Task: estimate the r2SCAN result for TaAu6Ni2 [No. 12].
Answer: volume 16.0 Å³/atom

Task: estimate the PBEsol result for LaTaN2O [No. 69] (initial symmetry C2/m).
Answer: volume 12.9 Å³/atom

Q: What does PBEsol give for Al4B2N2As3P [No. 1] (pressurized to 5 GPa)?
A: The volume is 14.3 Å³/atom.

Q: What does r2SCAN give for Ag3Au3In2 [C2] (+1% biaxial strain in the (001) plane)?
A: The volume is 18.5 Å³/atom.

Q: What does r2SCAN give for Mg5HgO6 [No. 12]?
A: The volume is 10.2 Å³/atom.

Task: estimate the MACE-MPA-0 (machine-learned potential) result for Sr2TiBiO6 [No. 148].
Answer: volume 14.2 Å³/atom

Q: What does HSE06 give for CaMg2S3 [No. 15]?
A: The volume is 19.4 Å³/atom.

Q: What does r2SCAN give for PtCu15 [P-6m2]?
A: The volume is 11.8 Å³/atom.

Task: estimate the PET-OMat-S (machine-learned potential) result for HfFePd6 [No. 123] (biaxial ε_∥ = -2.4%, (001) plane).
Answer: volume 15.1 Å³/atom

Q: What does HSE06 give for Rb2K2ZnP2 [No. 166] ([1-100] axis strained uniaxially by +3.6%)?
A: The volume is 37.5 Å³/atom.

Task: estimate the optPBE-vdW result for Al5PtCo2 [No. 139].
Answer: volume 13.5 Å³/atom

Q: What does PBEsol give for RuCo2AlC [P4/mmm]?
A: The volume is 10.9 Å³/atom.